amorphous indium gallium zinc oxide with an atomic ratio of In:Ga:Zn = 5:1:3, Zn atom (bonded to 4 O; 2.71 Å from the defect) at an O vacancy (charge 0; the missing O was bonded to 3 In and 1 Zn; nearest metals In at 1.7 Å, In at 1.8 Å, In at 2.7 Å, Zn at 2.7 Å and In at 3.6 Å)
functional: DFT (r2SCAN)
remark: not checked against measurements; a learned potential made the glass; with the core hole its sign may differ
Zn 1s binding energy shift in the initial-state approximation, relative to the Zn mean in the pristine film: 0.18 eV
defect-induced initial-state shift in the Zn 1s binding energy of the same atom: 0.24 eV

α-Al2O3 in R-3c, H interstitial paired with substitutional Cl on the O site, ground-state structure at each charge state q
functional: DFT (r2SCAN)
remark: not checked against measurements
ε(2+/0) − E_v: 4.33 eV
pressure coefficient of the energy separation from the VBM up to the (+2/0) level: -1 meV/GPa
d[E_C − ε(+2/0)]/dP: 51 meV/GPa

chlorine-passivated (2×1) reconstruction of the silicon (001) surface, outside the reaction site, reaction SiH2Cl2(g) → SiH2Cl* + Cl* (dissociative adsorption) at the two atoms of one dimer (bare Si and bare Si), 2.36 nm² surface cell
functional: r²SCAN+rVV10
remark: not checked against measurements
ΔE_ads before reaction (negative if bound): -0.65 eV
reaction energy relative to the separated reactants: -2.28 eV

reaction IrF2(g) + e⁻ → IrF⁻(g) + F(g)
functional: r²SCAN-D4//ωB97X-D3(BJ)
remark: not checked against measurements
0 K thermochemical limit for the reaction: 2.99 eV

an O vacancy near the interface of amorphous HfO2 on amorphous InGa3Zn2O8, 5.5 Å into the amorphous HfO2 from interface 2, total charge +1, reaction: H in the O vacancy → the vacancy + H on a nearby anion
functional: HISS + transition-state theory with a kT/h prefactor
remark: one path at one site in one model; not checked against measurements
order of magnitude, log10(k/s⁻¹), of the forward rate with zero-point vibrational energy correction at 125 °C: -16.5
order of magnitude, log10(k/s⁻¹), of the forward rate with zero-point vibrational energy correction at 400 °C: -4.2
zero-point-corrected log10 of the reverse reaction rate in s⁻¹ at 125 °C: 10.0
zero-point-corrected log10 of the reverse reaction rate in s⁻¹ at 400 °C: 11.4

Si(110) surface with its remaining dangling bonds terminated by H, reaction CH3* + H* → CH4(g) (recombinative desorption) at two top atoms that surface each other across a trough (Ge-CH3 and Ge-H), 1.25 nm² surface cell
functional: HSE06-D3(BJ)//r²SCAN+rVV10 with a CCSD(T) cluster correction
remark: r2SCAN+rVV10 missed its lab check on barriers; a state with two lone dangling bonds may have a lower, spin-polarized form
forward barrier from the beginning of the reaction path: 2.81 eV

gaseous MoF(NH2), name: amidofluoromolybdenum
functional: ωB97M-V//ωB97X-D3(BJ)
remark: a ground state's spin is unsure
energy change of the anion on relaxation from the neutral geometry: -0.07 eV

CH3CH(CH2)CH3 adsorbed on Al/Sc-terminated Al3Sc(111) precovered with 13.8 Al per nm², 1.16 nm² cell
functional: optB88-vdW//rev-vdW-DF2
remark: the same calculation in rev-vdW-DF2 missed its lab check on clean surfaces
formation energy w.r.t. CH4(g) + H2(g): 2.12 eV
ΔE_ads relative to the clean surface (positive = weaker adsorption): 0.11 eV

an isolated pair of neutral P and Ba atoms, lowest electronic state found, classical scattering by the repulsive part of the potential, by centre-of-mass energy
functional: scalar-relativistic MP2
remark: not checked against measurements; less sure, as one determinant describes the pair poorly
transport cross-section σ_tr at E = 100 eV: 4.77 Å²
transport cross-section σ_tr at E = 300 eV: 2.78 Å²

monoclinic ZrO2, Mg interstitial
functional: DD-RSH-CAM
remark: a lower state may be missing; a further charge may be stable; this method missed its lab check
q_max (stable charge states): 2 e
minimum stable charge state: 0.00 e

hydroxylated anatase TiO2(001), with 4.7 terminal OH per nm², Cl atom (in Cl2Ti; bonded to Ti; accepting an H bond from O; one of 2 alike) of the adsorbed product of the step O-H* + O-TiCl3* → (O)2TiCl2* + HCl (earlier: TiCl4 binds at O-H and loses Cl as HCl), coverage 0.78 per nm²
functional: PBEsol ΔSCF on r²SCAN+rVV10 geometries
remark: not checked against measurements; the real surface's full reconstruction is left out; the product may have lower forms
Cl 2p3/2 BE shift (reference: Cl attached to Ti in TiCl4 vapor): -1.61 eV

a free-standing (10-10) film of 6 cation layers cut from wurtzite (P63mc) GaN, in-plane lattice relaxed, with areas as cut, bare
functional: r²SCAN+rVV10
remark: not checked against measurements
film-center polar displacement along the bulk polar direction divided by the bulk polar displacement: 101 %
size of the in-plane polar shift between the cation and anion sublattices in the middle of the film: 0.645 Å
absolute value of the out-of-plane polar displacement u_OOP (cations relative to anions, slab centre): 0.000 Å

InMe3 adsorbed on α-cristobalite SiO2(101) with 2.4 OSiMe3 and 2.4 OH per nm², coverage 0.61 × 10¹⁴ cm⁻², molecular state
functional: RPBE-D3//r²SCAN+rVV10
remark: not checked against measurements; distant slab atoms move, so it may depend on the cell's size; one of several forms of this termination
ΔE_ads (negative means binding): -0.41 eV

H-adsorbed Al(100) (θ = 9.4 H/nm², initially adsorbate-free surface), 1.27 nm² surface cell
functional: r²SCAN+rVV10
total number of ruptured back bonds in the cell: 0.0

amorphous indium gallium zinc oxide with an atomic ratio of In:Ga:Zn = 5:1:6, In atom (bonded to 5 O; 3.99 Å from the defect) at interstitial H (charge +1; as a hydroxyl; nearest metals Zn at 2.5 Å, In at 2.5 Å, Ga at 2.6 Å, Zn at 2.7 Å and Zn at 3.0 Å)
functional: HSE06 on r²SCAN geometries
remark: such values missed their lab check, which had only other elements; a learned potential made the glass; includes a lasting rearrangement of the glass
nuclear quadrupole interaction constant C_Q(¹¹⁵In): -234 MHz

Bi adatom on a free-standing 1T-PtS2 monolayer containing a single top-layer S vacancy, deposited from above, final relaxed position
functional: r²SCAN+rVV10
electrons lost by Bi according to Bader charge analysis: 0.78 e
local magnetic moment on the Bi atom from Hirshfeld partitioning: 0.18 Bohr magnetons
spin moment of the whole cell (N↑ − N↓): 1 Bohr magnetons
minimum Bi–Pt distance: 2.69 Å

Ti(CH3NCH2)(N(CH3)2) adsorbed on Si-terminated C54-TiSi2(111)
functional: RPBE//rev-vdW-DF2
remark: the same calculation in rev-vdW-DF2 missed its lab check
formation energy relative to Ti(s), CH4(g), NH3(g) and H2(g): 3.91 eV

Hf0.5Zr0.5O2:Y,Sc (P21/c monoclinic), Y on 6.25% and Sc on 6.25% of cation sites, compensating vacancies on 3.12% of O sites, cell and ions relaxed to zero stress, single Hf14Zr14Y2Sc2O62 SQS cell
functional: r²SCAN+rVV10
calculated density: 7.436 g cm⁻³
ω_eff of the polar phonons: 344 cm⁻¹

the reaction CCHCH2CHCCH2CH2CHO* → CCHCH2CHCCH2CH2CO* + H* on Ir(111)
functional: rev-vdW-DF2
remark: this method missed its lab check
intrinsic activation energy of the surface step, from the adsorbed reactant: 0.16 eV

otherwise H-terminated 4H-SiC(000-1) with bilayer steps, reaction SiH3* → SiH2* + H* (decomposition of an adsorbed fragment; the group's H moves to a surface Si atom that is two bonds from its site) at two neighbouring atoms of a step's edge (Si-SiH3 and bare Si), 2.62 nm² surface cell
functional: transition-state theory on HSE06-D3(BJ)//r²SCAN+rVV10
remark: r2SCAN+rVV10 missed its lab check on barriers
log10 of the rate coefficient for crossing the barrier, in s⁻¹, at 1100 °C: 11.2
log10 of the rate coefficient for crossing the barrier, in s⁻¹, at 1350 °C: 11.5
log10 of the rate coefficient for crossing the barrier, in s⁻¹, at 1600 °C: 11.7

amorphous indium gallium oxide with an atomic In:Ga ratio of 3:1, O atom (neighbours In at 2.12 Å (which has 6 O), In at 2.17 Å (5 O), In at 2.26 Å (6 O), In at 2.27 Å (5 O); 2.76 Å from the defect) at an O vacancy (charge +2; the missing O was bonded to 2 In and 1 Ga; nearest metals In at 2.4 Å, In at 2.5 Å, Ga at 3.0 Å, In at 3.2 Å and Ga at 3.4 Å)
functional: r²SCAN with a full core hole
remark: such values missed their lab check; a learned potential made the glass
change in oxygen K-edge X-ray absorption onset energy from that of the same atom without the defect: -0.03 eV
O K-edge absorption centroid shift relative to the same atom without the defect: 0.08 eV

NiCl2(10-14) surface, reaction Ni* + Cl* + Hhfac(g) → Ni(hfac)* + HCl(g) at a top Ni atom (originally bonded to 5 Cl), 1.44 nm² surface cell
functional: rev-vdW-DF2//r²SCAN+rVV10
remark: not checked against measurements
ligand-uptake reaction energy: 0.50 eV

the gas-phase dissociative electron attachment e⁻ + Ga(CH2tBu)Cl2 → Ga(CH2tBu)Cl⁻ + Cl
functional: ωB97M-V//ωB97X-D3(BJ)
remark: not checked against measurements
0 K thermochemical limit for the reaction: 2.44 eV

near-interface regular oxygen atom, a-HfO2 on a-In3GaZn2O8, 3.4 Å into the amorphous HfO2 from interface 1, total charge +1, reaction: among the atoms of O-H, a step that breaks O-H and forms Zn-O and O-H
functional: hybrid DFT (HSE06)
remark: one path at one site in one model; a more direct path may be much lower; not checked against measurements
forward activation energy: 1.42 eV
reverse energy barrier: 1.43 eV

F_P in free-standing monolayer phosphorene
functional: rev-vdW-DF2
lowest-energy charge state for a mid-gap Fermi level: 0.00 e

W (110), bare, reaction Mo(C6H6)2 → C12H11Mo* + H* (by C-H scission) at a full inhibitor layer of butanethiol (bound by BuSH → C4H9* + S* + ½ H2; 2.7 per nm²), 1.48 nm² supercell
functional: rev-vdW-DF2//r²SCAN+rVV10
remark: not checked against measurements; a structure isn't fully relaxed; the inhibitors move aside, over an unknown barrier
adsorbed-product state energy with respect to the isolated reactants: -0.09 eV

ionizing collision of an electron with a free SiF2(NCO) molecule producing SiF(NCO) + F⁺ + 2e
functional: B2GP-PLYP-D3(BJ)//ωB97X-D3(BJ)
remark: not checked against measurements
0 K thermochemical limit for the reaction: 22.04 eV

BN in F-43m, interstitial H, charge -1, C3v symmetry, local vibrational mode: the 2nd highest of 2, a bend or wag of H across its bond to B, 2-fold degenerate
functional: DFT (r2SCAN)
H→D isotope shift of the defect's harmonic vibrational frequency: -511.7 cm⁻¹
ν(H)/ν(D) (harmonic, H → D at the defect): 1.362

amorphous indium gallium zinc oxide with an atomic ratio of In:Ga:Zn = 1:1:2, O atom (bonded to 3 In and 1 Zn at 1.96 to 2.30 Å), non-defective cell, melt-quench realization 5
functional: LAK on r²SCAN geometries
remark: such values missed their lab check; a learned potential made the glass
oxygen-17 quadrupolar coupling C_Q: -1.82 MHz

gas-phase reaction SiF4 + H2O → SiF3(OH) + HF
functional: r²SCAN-D4//PBE0-D3(BJ)
remark: not checked against measurements; the barrier from the reactants' complex may be much higher
ΔH^‡ at 298 K for one step, referenced to isolated reactants: 83.3 kJ mol⁻¹

non-crystalline Ta2O5 with 4.7 surface OH groups per square nanometer, aniline adsorbed, in-plane cell area 1.27 nm², pressure of the gas 10 Pa
functional: transition-state theory on r²SCAN+rVV10
remark: not checked against measurements; one patch of a glass that a learned potential made; the slab has a lower form
log10 of the equilibrium fractional coverage of the molecular (non-dissociated) precursor state at 250 °C, ignoring its reactions: -0.7

dissociation of FeF2(CO)4 into FeF(CO)4 and F in the gas phase
functional: PBE0-D3(BJ)//ωB97X-D3(BJ)
remark: not checked against measurements; the double hybrid and the other functionals disagree; a ground state's spin is unsure
dissociation energy at 0 K: 3.09 eV